r²SCAN+rVV10 gives the 3-cation-layer free-standing (110) slab of NaCl-type GaN (Fm-3m) (without adsorbed species) (remark: not checked against measurements; unsure, as the film's gap is nearly or fully closed in r2SCAN+rVV10) a surface energy γ (mean of both faces) of 2.6 J/m^2, an energy referenced to the bulk hexagonal wurtzite (P63mc) crystal of 2253.0 meV per cation and an abs. face-to-face vacuum-level offset of 0.00 eV.